Task: estimate the DFT (PBEsol) result for Pt (under an applied pressure of 3 GPa).
Answer: electron-phonon coupling constant λ 0.528 and electrons' mean free path at 300 K 6.096 nm
When Pt (Fm-3m) at ambient pressure is measured, the electron–phonon coupling constant is 0.6 (empirical, from tunnelling, Tc and specific heat).

Task: estimate the MEAM (force field) result for Cu3Au-type PtCu3 (+1.2% uniaxial deformation along [001]).
Answer: energy relative to the unstrained cell 0.450 meV/atom and uniaxial stress, positive in tension 0.963 GPa